Simulation summary

Task: estimate the r2SCAN+rVV10 result for a shorted capacitor of wurtzite Al0.67Sc0.33N (0001) between Mo(110) electrodes (8 cation planes thick, ordered alloy with zigzag chains of the rarer cation, bcc Mo strained to fit the film, abrupt single-domain model, polarized from bottom to top, with one N vacancy in the outermost layer at the bottom interface, one per 83 Å², neutral cell, planes counted from the interface that the polarization points away from) (remark: not checked against measurements).
Answer: out-of-plane polar cation–anion displacement in cation layer 1 0.51 Å, out-of-plane polar cation–anion displacement in cation layer 2 0.51 Å, out-of-plane polar cation–anion displacement in cation layer 3 0.51 Å, out-of-plane polar cation–anion displacement in cation layer 4 0.52 Å, out-of-plane polar cation–anion displacement in cation layer 5 0.52 Å and out-of-plane polar cation–anion displacement in cation layer 6 0.52 Å

Q: What does r2SCAN+rVV10 give for a shorted capacitor of wurtzite Al0.67Sc0.33N (0001) between Ru(0001) electrodes (8 cation planes thick, ordered alloy with zigzag chains of the rarer cation, hcp Ru strained to fit the film, abrupt single-domain model, with 2/3 N added for each outermost cation at its top interface, polarized away from the top interface, planes counted from the interface that the polarization points away from) (remark: not checked against measurements)?
A: The out-of-plane polar cation–anion displacement in cation layer 1 is 0.41 Å, the out-of-plane polar cation–anion displacement in cation layer 2 is 0.49 Å, the out-of-plane polar cation–anion displacement in cation layer 3 is 0.48 Å, the out-of-plane polar cation–anion displacement in cation layer 4 is 0.48 Å, the out-of-plane polar cation–anion displacement in cation layer 5 is 0.48 Å and the out-of-plane polar cation–anion displacement in cation layer 6 is 0.48 Å.